{"formula": "Cd1 Ge1 Na2 S4", "sg": "I-42m", "xc": "PBEsol", "E_f [eV per atom]": -0.76}
{"formula": "iron(III) selenide", "sg": "R-3c", "xc": "PBEsol", "E_f [eV per atom]": -0.33}
{"formula": "Cu2 Si1 Te3", "sg": "Cm", "case": "ordered Cm structure", "xc": "PBEsol", "E_f [eV per atom]": 0.01}
{"formula": "Pd1 Sb2 U1", "sg": "P4/nmm", "xc": "HSE06", "remark": "not the ground state; doubtful", "E_f [eV per atom]": -0.88}